Computed values

N12 predicts that Al2Hf5N3 (R-3m) has a cell volume per atom of 14 Å3/atom.